First-principles data

InGaZnO4 (amorphous, low density, 5.53 g/cm³), O atom (bonded to 1 In and 2 Ga at 1.86 to 2.20 Å), melt-quench model no. 1, without defects
functional: r2SCAN with semicore states
remark: such values missed their lab check; a learned potential made the glass
¹⁷O NMR quadrupolar coupling parameter C_Q: 4.23 MHz